orthorhombic Ga6P4SbAs [C222, #21], keeping the In6P4SbAs lattice by PBEsol+D3(BJ) -> calculated band gap 0.00 eV
orthorhombic Y4AgAuZn2 [Pmm2, #25] by MACE-MPA-0 (machine-learned potential) -> formation energy -0.49 eV/atom
orthorhombic LaCoIr [Imma, #74], under an applied pressure of 20 GPa by DFT (r2SCAN) (remark: without LO-TO splitting) -> highest zone-center phonon 278 cm-1
SiSe3 [P21/m] by hybrid DFT (HSE06) (remark: doubtful) -> calculated smallest direct gap 0.995 eV